DFT results

Formula; System; Theory; Si-F distance at the transition state (a bond that the reaction forms) [Å]; Si-H distance at the transition state (a bond that the reaction forms) [Å]; F-H distance at the transition state (a bond that the reaction breaks) [Å]; Si-Si distance at the transition state (a bond that the reaction breaks) [Å]; Lower bound on the transition state's imaginary frequency [cm-1]
Si(111), with one H on each top Si atom; etch step (*Si)3Si(OH) + HF(g) → (*Si)2SiF(OH) + *SiH (HF breaking the Si-Si back bond), 1.15 nm² cell; r2SCAN+rVV10; 2.11; 1.68; 1.35; 2.70; 805